Relaxed structures from a DFT study of Cu substituting for Ni at the coincidence interface of Si-terminated NiSi2(111) with Ti-terminated TiN(111)

They can include metastable forms and reference structures, such as a clean host or a free molecule. Learned potentials proposed many of the starting structures, and made any amorphous part.

A slab (CuN36Ni34Si70Ti48, net moment 7.3 μB), relaxed in r2SCAN with the first 45 atoms held:
189
Lattice="9.52 3.2978 0 -7.616 6.5957 0 0 0 36.29" pbc="T T F"
N 3.157 1.159 12.534
N 0.295 1.735 12.628
N 5.086 3.35 12.628
N -3.527 4.989 12.628
N -2.555 2.259 12.672
N 7.907 2.807 12.701
N 2.234 3.922 12.666
N -0.645 4.449 12.701
N -6.39 5.574 12.666
N 4.113 6.116 12.701
N 1.253 6.656 12.745
N -1.605 7.173 12.666
Ti 4.711 1.685 13.67
Ti 1.925 2.243 13.67
Ti -4.781 6.147 13.67
Ti -0.062 0.108 13.814
Ti 3.856 4.473 13.814
Ti -1.939 5.492 13.814
Ti -0.971 2.774 13.925
Ti -3.793 3.373 13.925
Ti 6.619 3.927 13.925
Ti 0.979 4.978 13.91
Ti 2.844 7.257 13.91
Ti -0.063 7.733 13.91
Si 1.121 2.339 15.942
Si 5.196 2.333 15.942
Si -4.462 5.402 15.942
Si 2.997 5.608 15.928
Si -0.526 5.669 15.928
Si 1.288 8.69 15.928
Si -2.555 2.259 15.977
Ni 3.157 1.159 16.403
Ni -0.691 1.114 16.601
Ni -2.496 4.445 16.601
Ni 5.042 4.515 16.601
Ni 1.219 4.474 16.86
Ni 3.159 7.717 16.86
Ni -0.619 7.776 16.86
Si -0.662 3.339 17.449
Si 3.169 3.348 17.356
Si 6.954 3.377 17.449
Si -6.36 6.671 17.356
Si -2.569 6.651 17.356
Si 5.083 6.656 17.449
Si 1.253 6.656 17.575
Ti -0.021 0.061 6.503
Ti 4.747 1.713 6.5
Ti 1.883 2.263 6.5
Ti -0.972 2.81 6.503
Ti -3.823 3.357 6.503
Ti 6.648 3.912 6.503
Ti 3.792 4.463 6.503
Ti 0.933 5.01 6.506
Ti -1.918 5.556 6.503
Ti -4.777 6.104 6.5
Ti 2.839 7.205 6.506
Ti -0.015 7.758 6.506
N 1.566 0.61 7.652
N -1.29 1.159 7.663
N 6.33 2.258 7.66
N 3.475 2.813 7.652
N 0.62 3.36 7.66
N -2.235 3.906 7.663
N -5.096 4.459 7.66
N 5.378 5.011 7.664
N 2.523 5.562 7.662
N -0.33 6.104 7.662
N -3.187 6.654 7.652
N 1.565 8.304 7.662
Ti 3.157 1.16 8.859
Ti 0.298 1.713 8.882
Ti -2.555 2.26 8.896
Ti 7.915 2.806 8.893
Ti 5.065 3.36 8.882
Ti 2.208 3.915 8.882
Ti -0.648 4.458 8.893
Ti -3.509 5.003 8.881
Ti -6.371 5.557 8.882
Ti 4.107 6.11 8.893
Ti 1.253 6.657 8.902
Ti -1.599 7.2 8.882
N 4.754 1.711 10.137
N 1.881 2.268 10.137
N -4.78 6.097 10.137
N -0.037 0.054 10.159
N -0.97 2.807 10.169
N -3.822 3.359 10.169
N 6.646 3.911 10.169
N 3.795 4.479 10.159
N 0.943 5.014 10.172
N -1.904 5.543 10.159
N 2.83 7.209 10.172
N -0.015 7.746 10.172
Ti 1.559 0.603 11.381
Ti 6.359 2.259 11.441
Ti 3.474 2.821 11.381
Ti 0.604 3.382 11.44
Ti -5.107 4.433 11.44
Ti -3.178 6.649 11.381
Ti -1.287 1.156 11.452
Ti -2.234 3.908 11.452
Ti 5.375 5.01 11.452
Ti 2.515 5.564 11.475
Ti -0.323 6.109 11.475
Ti 1.567 8.294 11.475
Si 3.158 1.16 18.835
Si -0.654 1.152 18.945
Si -2.546 4.458 18.945
Si 5.057 4.464 18.946
Si 1.253 4.466 19.095
Si -0.643 7.752 19.095
Si 3.151 7.75 19.095
Ni 3.188 3.334 19.74
Ni -2.591 6.641 19.739
Ni -6.356 6.694 19.737
Ni -0.673 3.334 19.787
Ni 6.956 3.389 19.789
Ni 5.093 6.648 19.788
Ni 1.253 6.656 19.906
Si 5.063 2.243 20.547
Si 1.265 2.267 20.546
Si -4.473 5.561 20.546
Si -2.554 2.258 20.599
Si -0.678 5.544 20.561
Si 3.18 5.539 20.564
Si 1.258 8.883 20.562
Si -0.659 3.345 22.115
Si 3.173 3.346 22.087
Si 6.958 3.372 22.119
Si -2.575 6.649 22.085
Si -6.357 6.677 22.082
Si 5.08 6.653 22.119
Si 1.253 6.657 22.181
Ni 5.065 2.244 22.889
Ni -2.551 2.257 22.937
Ni 1.261 2.27 22.885
Ni -0.675 5.547 22.891
Ni 3.176 5.545 22.896
Ni -4.475 5.556 22.885
Ni 1.258 8.881 22.891
Si -0.64 1.171 23.694
Si 3.152 1.157 23.677
Si 5.066 4.444 23.685
Si -2.573 4.459 23.687
Si 1.25 4.462 23.669
Si -0.648 7.754 23.669
Si 3.151 7.756 23.678
Si 1.254 2.263 25.217
Si 5.056 2.253 25.224
Si -4.464 5.556 25.218
Si -0.662 5.554 25.225
Si 3.162 5.554 25.23
Si 1.252 8.863 25.224
Si -2.554 2.257 25.251
Ni -0.64 1.161 26.033
Ni 3.149 1.156 26.017
Ni 5.06 4.448 26.01
Ni -2.565 4.46 26.014
Ni 1.249 4.459 25.997
Ni -0.65 7.755 25.996
Ni 3.153 7.757 26.018
Si -0.656 3.365 26.788
Si 3.153 3.36 26.786
Si 6.964 3.354 26.787
Si 5.059 6.647 26.789
Si -6.362 6.653 26.8
Si -2.554 6.656 26.785
Si 1.247 6.652 26.783
Si -0.651 1.163 28.398
Si 3.163 1.156 28.39
Si -2.559 4.453 28.372
Si 1.255 4.454 28.363
Si 5.061 4.451 28.373
Si 3.154 7.746 28.39
Si -0.652 7.754 28.363
Ni -0.653 3.362 29.071
Ni 3.157 3.352 29.068
Ni 6.967 3.357 29.069
Ni 1.248 6.65 29.066
Ni 5.055 6.649 29.071
Ni -2.551 6.654 29.068
Cu -6.361 6.652 29.244
Si -2.564 2.263 29.793
Si 5.072 2.261 29.792
Si 3.153 5.541 29.789
Si -0.651 5.556 29.785
Si 1.249 2.331 29.872
Si -4.391 5.518 29.874
Si 1.192 8.812 29.868

A slab (CuN36Ni34Si70Ti48, net moment 6.5 μB), relaxed in r2SCAN with the first 45 atoms held:
189
Lattice="9.52 3.2978 0 -7.616 6.5957 0 0 0 36.29" pbc="T T F"
N 3.157 1.159 12.534
N 0.295 1.735 12.628
N 5.086 3.35 12.628
N -3.527 4.989 12.628
N -2.555 2.259 12.672
N 7.907 2.807 12.701
N 2.234 3.922 12.666
N -0.645 4.449 12.701
N -6.39 5.574 12.666
N 4.113 6.116 12.701
N 1.253 6.656 12.745
N -1.605 7.173 12.666
Ti 4.711 1.685 13.67
Ti 1.925 2.243 13.67
Ti -4.781 6.147 13.67
Ti -0.062 0.108 13.814
Ti 3.856 4.473 13.814
Ti -1.939 5.492 13.814
Ti -0.971 2.774 13.925
Ti -3.793 3.373 13.925
Ti 6.619 3.927 13.925
Ti 0.979 4.978 13.91
Ti 2.844 7.257 13.91
Ti -0.063 7.733 13.91
Si 1.121 2.339 15.942
Si 5.196 2.333 15.942
Si -4.462 5.402 15.942
Si 2.997 5.608 15.928
Si -0.526 5.669 15.928
Si 1.288 8.69 15.928
Si -2.555 2.259 15.977
Ni 3.157 1.159 16.403
Ni -0.691 1.114 16.601
Ni -2.496 4.445 16.601
Ni 5.042 4.515 16.601
Ni 1.219 4.474 16.86
Ni 3.159 7.717 16.86
Ni -0.619 7.776 16.86
Si -0.662 3.339 17.449
Si 3.169 3.348 17.356
Si 6.954 3.377 17.449
Si -6.36 6.671 17.356
Si -2.569 6.651 17.356
Si 5.083 6.656 17.449
Si 1.253 6.656 17.575
Cu -3.502 4.997 4.603
Ti -0.019 0.058 6.498
Ti 4.746 1.705 6.491
Ti 1.886 2.262 6.495
Ti -0.977 2.814 6.494
Ti -3.824 3.35 6.519
Ti 6.649 3.913 6.498
Ti 3.792 4.464 6.497
Ti 0.932 5.008 6.501
Ti -1.913 5.557 6.516
Ti -4.781 6.106 6.513
Ti 2.846 7.206 6.497
Ti -0.017 7.757 6.501
N 3.478 2.812 7.649
N 1.557 0.617 7.655
N -1.287 1.16 7.659
N 6.328 2.258 7.656
N 0.618 3.357 7.656
N -2.234 3.905 7.665
N -5.097 4.458 7.661
N 5.376 4.999 7.668
N 2.521 5.564 7.658
N -0.319 6.107 7.666
N -3.187 6.654 7.654
N 1.566 8.3 7.659
Ti 3.155 1.159 8.86
Ti 0.298 1.713 8.879
Ti -2.556 2.258 8.897
Ti 7.915 2.806 8.889
Ti 5.065 3.359 8.879
Ti 2.208 3.915 8.877
Ti -0.647 4.459 8.894
Ti -3.509 5.002 8.888
Ti -6.371 5.559 8.883
Ti 4.108 6.108 8.895
Ti 1.253 6.657 8.899
Ti -1.598 7.199 8.883
N 4.754 1.71 10.137
N 1.88 2.269 10.136
N -4.782 6.097 10.14
N -0.038 0.054 10.158
N -0.971 2.807 10.168
N -3.822 3.357 10.171
N 6.646 3.909 10.168
N 3.795 4.477 10.159
N 0.945 5.014 10.171
N -1.903 5.544 10.162
N 2.831 7.209 10.172
N -0.013 7.747 10.171
Ti 1.558 0.604 11.382
Ti 6.358 2.259 11.439
Ti 3.474 2.82 11.38
Ti 0.604 3.382 11.438
Ti -5.107 4.433 11.441
Ti -3.178 6.648 11.382
Ti -1.287 1.156 11.451
Ti -2.235 3.909 11.452
Ti 5.375 5.009 11.453
Ti 2.515 5.564 11.473
Ti -0.323 6.109 11.475
Ti 1.568 8.295 11.473
Si 3.159 1.16 18.836
Si -0.654 1.152 18.946
Si -2.546 4.458 18.946
Si 5.057 4.464 18.944
Si 1.253 4.466 19.095
Si 3.152 7.749 19.095
Si -0.642 7.753 19.095
Ni 3.189 3.334 19.739
Ni -2.59 6.641 19.739
Ni -6.356 6.694 19.735
Ni -0.673 3.335 19.786
Ni 6.955 3.39 19.789
Ni 5.094 6.646 19.789
Ni 1.253 6.655 19.905
Si 5.064 2.242 20.547
Si 1.266 2.268 20.541
Si -4.473 5.561 20.542
Si -2.553 2.259 20.599
Si -0.677 5.545 20.563
Si 3.18 5.539 20.564
Si 1.258 8.883 20.558
Si -0.657 3.346 22.115
Si 3.175 3.348 22.087
Si 6.958 3.373 22.119
Si -2.573 6.648 22.086
Si -6.357 6.676 22.081
Si 5.082 6.652 22.119
Si 1.253 6.657 22.181
Ni 5.065 2.242 22.89
Ni -2.546 2.259 22.939
Ni 1.263 2.273 22.876
Ni -0.674 5.548 22.894
Ni 3.175 5.548 22.897
Ni -4.474 5.555 22.876
Ni 1.256 8.882 22.883
Si -0.633 1.17 23.692
Si 3.148 1.153 23.675
Si 5.066 4.444 23.679
Si -2.575 4.462 23.686
Si 1.251 4.46 23.669
Si -0.645 7.756 23.669
Si 3.15 7.763 23.675
Si 1.254 2.26 25.213
Si 5.053 2.25 25.227
Si -4.467 5.559 25.214
Si -0.662 5.555 25.231
Si 3.161 5.56 25.234
Si 1.255 8.866 25.22
Si -2.548 2.256 25.255
Ni 3.139 1.15 26.006
Ni -0.628 1.157 26.023
Ni 5.061 4.449 25.996
Ni -2.563 4.46 26.006
Ni 1.25 4.464 25.99
Ni -0.653 7.756 25.989
Ni 3.152 7.771 26.007
Si -0.657 3.36 26.775
Si 3.154 3.35 26.768
Si 6.973 3.363 26.77
Si -2.56 6.663 26.773
Si 1.253 6.656 26.771
Si 5.048 6.653 26.771
Si -6.364 6.653 26.925
Si -0.531 1.102 28.413
Si 3.047 1.084 28.402
Si 1.261 4.443 28.37
Si -2.574 4.456 28.379
Si 5.061 4.451 28.355
Si -0.644 7.768 28.37
Si 3.15 7.878 28.402
Ni -0.647 3.35 29.049
Ni 3.163 3.319 29.044
Ni 6.994 3.381 29.044
Ni -2.568 6.657 29.046
Ni 1.258 6.665 29.045
Ni 5.024 6.661 29.047
Si 1.251 2.204 29.786
Si -2.577 2.281 29.753
Si 5.094 2.267 29.755
Si 3.145 5.522 29.752
Si -4.509 5.584 29.783
Si -0.651 5.559 29.771
Si 1.309 8.882 29.78

A slab (CuN36Ni34Si70Ti48, net moment 6.6 μB), relaxed in r2SCAN with the first 45 atoms held:
189
Lattice="9.52 3.2978 0 -7.616 6.5957 0 0 0 36.29" pbc="T T F"
N 3.157 1.159 12.534
N 0.295 1.735 12.628
N 5.086 3.35 12.628
N -3.527 4.989 12.628
N -2.555 2.259 12.672
N 7.907 2.807 12.701
N 2.234 3.922 12.666
N -0.645 4.449 12.701
N -6.39 5.574 12.666
N 4.113 6.116 12.701
N 1.253 6.656 12.745
N -1.605 7.173 12.666
Ti 4.711 1.685 13.67
Ti 1.925 2.243 13.67
Ti -4.781 6.147 13.67
Ti -0.062 0.108 13.814
Ti 3.856 4.473 13.814
Ti -1.939 5.492 13.814
Ti -0.971 2.774 13.925
Ti -3.793 3.373 13.925
Ti 6.619 3.927 13.925
Ti 0.979 4.978 13.91
Ti 2.844 7.257 13.91
Ti -0.063 7.733 13.91
Si 1.121 2.339 15.942
Si 5.196 2.333 15.942
Si -4.462 5.402 15.942
Si 2.997 5.608 15.928
Si -0.526 5.669 15.928
Si 1.288 8.69 15.928
Si -2.555 2.259 15.977
Ni 3.157 1.159 16.403
Ni -0.691 1.114 16.601
Ni -2.496 4.445 16.601
Ni 5.042 4.515 16.601
Ni 1.219 4.474 16.86
Ni 3.159 7.717 16.86
Ni -0.619 7.776 16.86
Si -0.662 3.339 17.449
Si 3.169 3.348 17.356
Si 6.954 3.377 17.449
Si -6.36 6.671 17.356
Si -2.569 6.651 17.356
Si 5.083 6.656 17.449
Si 1.253 6.656 17.575
Cu 1.562 0.608 4.585
Ti -0.015 0.062 6.515
Ti 4.745 1.711 6.489
Ti 1.882 2.256 6.511
Ti -0.97 2.808 6.493
Ti -3.826 3.361 6.5
Ti 6.653 3.911 6.499
Ti 3.79 4.458 6.498
Ti 0.934 5.005 6.502
Ti -1.922 5.556 6.499
Ti -4.781 6.107 6.511
Ti 2.839 7.207 6.495
Ti -0.01 7.76 6.502
N 1.566 0.609 7.681
N -1.293 1.162 7.663
N 6.326 2.256 7.654
N 3.481 2.814 7.651
N 0.616 3.362 7.659
N -2.232 3.903 7.658
N -5.097 4.453 7.659
N 5.378 5.011 7.66
N 2.524 5.566 7.657
N -0.33 6.104 7.659
N -3.182 6.655 7.651
N 1.565 8.298 7.662
Ti 3.163 1.162 8.865
Ti 0.293 1.718 8.889
Ti -2.554 2.26 8.891
Ti 7.913 2.805 8.894
Ti 5.066 3.358 8.877
Ti 2.209 3.916 8.882
Ti -0.649 4.456 8.889
Ti -3.508 5.002 8.882
Ti -6.372 5.55 8.889
Ti 4.106 6.11 8.889
Ti 1.254 6.656 8.898
Ti -1.6 7.201 8.878
N 4.758 1.712 10.138
N 1.881 2.268 10.139
N -4.78 6.096 10.139
N -0.037 0.053 10.161
N -0.973 2.809 10.17
N -3.823 3.358 10.168
N 6.646 3.911 10.168
N 3.796 4.478 10.158
N 0.942 5.013 10.171
N -1.905 5.544 10.158
N 2.83 7.205 10.173
N -0.014 7.746 10.171
Ti 1.558 0.603 11.383
Ti 6.358 2.259 11.44
Ti 3.474 2.821 11.381
Ti 0.604 3.382 11.44
Ti -5.107 4.433 11.44
Ti -3.178 6.649 11.381
Ti -1.287 1.156 11.452
Ti -2.234 3.908 11.451
Ti 5.375 5.009 11.45
Ti 2.515 5.564 11.474
Ti -0.324 6.109 11.473
Ti 1.567 8.294 11.474
Si 3.159 1.16 18.835
Si -0.654 1.153 18.946
Si -2.546 4.458 18.946
Si 5.057 4.465 18.944
Si 1.253 4.466 19.095
Si 3.152 7.75 19.095
Si -0.642 7.753 19.095
Ni 3.189 3.334 19.739
Ni -2.59 6.642 19.739
Ni -6.356 6.694 19.735
Ni -0.673 3.335 19.786
Ni 6.955 3.39 19.789
Ni 5.094 6.646 19.789
Ni 1.253 6.655 19.905
Si 5.064 2.242 20.547
Si 1.266 2.268 20.541
Si -4.473 5.561 20.542
Si -2.553 2.259 20.599
Si -0.677 5.545 20.563
Si 3.18 5.539 20.564
Si 1.257 8.883 20.558
Si -0.657 3.347 22.115
Si 3.175 3.348 22.087
Si 6.958 3.373 22.119
Si -2.573 6.648 22.086
Si -6.357 6.677 22.081
Si 5.082 6.652 22.119
Si 1.253 6.658 22.181
Ni 5.065 2.242 22.89
Ni -2.546 2.259 22.939
Ni 1.263 2.273 22.876
Ni -0.674 5.548 22.894
Ni 3.175 5.548 22.896
Ni -4.474 5.555 22.876
Ni 1.256 8.882 22.883
Si -0.633 1.17 23.692
Si 3.148 1.154 23.674
Si 5.066 4.445 23.679
Si -2.575 4.462 23.686
Si 1.251 4.46 23.669
Si -0.645 7.757 23.669
Si 3.15 7.763 23.675
Si 1.254 2.261 25.213
Si 5.052 2.251 25.227
Si -4.467 5.56 25.214
Si -0.662 5.556 25.231
Si 3.161 5.561 25.233
Si 1.255 8.866 25.22
Si -2.548 2.257 25.255
Ni -0.628 1.157 26.023
Ni 3.138 1.151 26.006
Ni 5.06 4.449 25.996
Ni -2.564 4.46 26.006
Ni 1.25 4.464 25.99
Ni -0.653 7.757 25.989
Ni 3.152 7.772 26.007
Si -0.657 3.361 26.775
Si 3.153 3.351 26.768
Si 6.972 3.363 26.77
Si -2.561 6.664 26.773
Si 1.252 6.657 26.771
Si 5.048 6.654 26.771
Si -6.364 6.654 26.925
Si -0.531 1.103 28.412
Si 3.047 1.085 28.402
Si 1.261 4.444 28.37
Si -2.575 4.456 28.379
Si 5.061 4.452 28.355
Si -0.645 7.769 28.369
Si 3.149 7.878 28.402
Ni 3.163 3.319 29.043
Ni -0.647 3.351 29.049
Ni 6.994 3.382 29.044
Ni -2.569 6.658 29.046
Ni 1.257 6.665 29.045
Ni 5.023 6.661 29.046
Si 1.251 2.205 29.786
Si -2.578 2.281 29.753
Si 5.094 2.268 29.755
Si 3.145 5.522 29.753
Si -4.509 5.585 29.783
Si -0.652 5.56 29.771
Si 1.308 8.882 29.78
